DFT results

Crystal & Space group & System & Functional & Remark & Result \\
\hline
Y2Cu2GeSn & P3m1 & - & WC & - & density of states within about 0.2 eV of the Fermi level 0.180 states/eV per atom \\
ZrAgGa$_2$ & P4/mmm & (001) biaxial strain, ε = -1.5% & LDA & - & volume 16 Å³/atom \\
LiGaSe$_2$ & P$\bar{4}$m2 & - & PBEsol & doubtful & mean electronic relative permittivity 6.207; long-wavelength refractive index (mean over directions) 2.491 \\
Sc$_4$La & I4/m & - & r²SCAN & - & volume 27 Å³/atom \\